Calculations on CuMg4As3 (space group P-6m2) (at 2 gigapascals) with DFT-r2SCAN yield a calculated energy gap of 0.00 eV. With DFT-PBE, we obtain for Hf3Nb3SnSb (space group R3) a calculated energy gap of 0.00 eV. Calculations on GaB4N5 (space group R3m) with HSEsol yield a calculated energy gap of 3.49 eV. Calculations on MgHgTe10 (space group C2/m) with r²SCAN+D3(BJ) yield a calculated energy gap of 0.00 eV.